DFT results

formula  space group  case  method  remark  result
bcc Nb  -  -  rev-vdW-DF2  -  density of states within about 0.2 eV of the Fermi level 1.480 states/eV per atom; mean Fermi velocity 5.727 10⁵ m/s
defect stannite ZnIn₂Se₄(101)  I-42m, No. 121  15.3 Å film  PBE+D3  -  ionization potential 5.8 eV
monoclinic BaPbTiSnO₆  Pm, No. 6  -  optB86b-vdW+U  doubtful  hole mass (harmonic mean over directions) 1.436 m_e
trigonal ordered Sc₀.₅Al₀.₅N(11-20)  P3m1, No. 156  8.3 Å film  r2SCAN meta-GGA  -  mean distance to the nearest neighbour 1.901 Å; distance between the film's outermost nuclei 6.916 Å; shortest distance between two atoms 1.806 Å
3R-NbS₂  R3m, No. 160  S-site Cl (site 1 of 2), 4.17% Cl  PBE+D3(BJ)  -  lattice constant a 3.298 Å; lattice constant c 17.69 Å; mean distance from the doped site to its 3 nearest neighbours 2.553 Å; change in volume per atom 0.387 %
orthorhombic YNb₂V₄Sn₆  C222, No. 21  -  DFT (PBEsol)  -  volume 19 Å³/atom
cubic Ca₃PbF₈  Pm-3m, No. 221  F-site O, 1 in 16  MS2  -  calculated widest gap near the Fermi level 3.712 eV; calculated gap between filled and empty levels 1.122 eV
AuCu2Al  Pmmm  (110) surface, 8.8 Å film  vdW-DF2  -  calculated band gap 0.0 eV